According to PBEsol on rescaled r2SCAN geometries, an extra N atom in amorphous Ti42Si8N50 (in one cell, at the highest saddle of the easiest endless path, with nearby atoms N 1.39, Ti 2.02, Ti 2.02, Ti 2.13, Ti 2.17 Å away, without zero-point energy) (remark: not checked against measurements; the glass itself settled at a site, which makes this unsure; a most stable site has a host atom moved to another place, and a lower one may have been missed; exchange with the host's own atoms wasn't searched, and may be easier; for H in metallic glasses such barriers are mostly above the measured ones; a learned potential made the glass) has a diffusion activation energy E$_{D}$ of 3.23 eV. According to DFT (r2SCAN), an extra O atom in amorphous Ta50Si20N30 (mean over cells, without zero-point energy) (remark: not checked against measurements; the glass itself settled at a site, which makes this unsure; for H in metallic glasses such barriers are mostly above the measured ones; a learned potential made the glass) has a diffusion activation energy E$_{D}$ of 2.24 eV. According to PBEsol on rescaled r2SCAN geometries, an excess nitrogen atom in a-TaN (in one cell, at the highest saddle of the easiest endless path, with nearby atoms Ta 1.96, Ta 2.29, Ta 2.36 Å away, without zero-point energy) (remark: not checked against measurements; the glass itself settled at a site, which makes this unsure; a most stable site has a host atom moved to another place, and a lower one may have been missed; exchange with the host's own atoms wasn't searched, and may be easier; for H in metallic glasses such barriers are mostly above the measured ones; a learned potential made the glass) has a diffusion activation energy E$_{D}$ of 2.86 eV. At the RPBE on rescaled r2SCAN geometries level, an excess carbon atom in a-Ta$_{36}$Si$_{14}$N$_{50}$ (in one cell, at the highest saddle of the easiest endless path, with nearby atoms N 1.42, Si 1.83, Ta 2.10, Ta 2.11, Ta 2.26 Å away, without zero-point energy) (remark: not checked against measurements; the glass itself settled at a site, which makes this unsure; for H in metallic glasses such barriers are mostly above the measured ones; a learned potential made the glass) shows a diffusion activation energy E$_{D}$ of 2.64 eV.